Simulation summary

r2SCAN, of the electrons alone gives GeCl$_3$ in R$\bar{3}$, #148 an optical index n of 1.650 and an optical birefringence of 0.012.
r2SCAN predicts that V$_2$O$_3$(SO$_4$)$_2$ in P2$_1$/c, #14 has an enthalpy of formation of -1.9 eV/atom.
r2SCAN predicts that YS$_2$ in P4/nmm, #129 has a net magnetization of 0.0 Bohr magnetons per atom.
r2SCAN predicts that BaHg$_3$Pb$_3$ in R3m, #160 has a net magnetization of 0.0 Bohr magnetons per atom.